diamond cubic Si (space group Fd-3m), Sb on Si's site next to interstitial N, charge +1, spin 1/2, about Cs symmetry, nucleus: Sb with 4 Si at 2.57 to 2.67 Å, part of the defect, 3.32 Å from the atom with the most spin by DD-PBE0 on HSE06 geometries (remark: sensitive to the k-mesh) -> ¹²¹Sb nuclear quadrupole coupling constant -130 MHz, site spin magnetisation (Voronoi-cell integration) 0.045 electrons
beta-Si3N4, point defect Sb_N, charge +1, spin 1/2, on the N site with 3 Si at a mean 1.74 Å, about Cs symmetry, nucleus: Sb with 3 Si at 2.41 to 2.61 Å and 2 N at 2.69 Å, part of the defect and with the most spin by DFT-HSE06 (remark: this charge is never the stable one) -> ¹²¹Sb nuclear quadrupole coupling constant -421 MHz, quadrupole asymmetry parameter 0.33, site spin magnetisation (Voronoi-cell integration) 0.362 electrons, s-orbital spin population in the atom's PAW sphere 0.007 electrons, p-orbital spin population in the atom's PAW sphere 0.266 electrons, integrated d spin density inside the atomic PAW sphere 0.010 electrons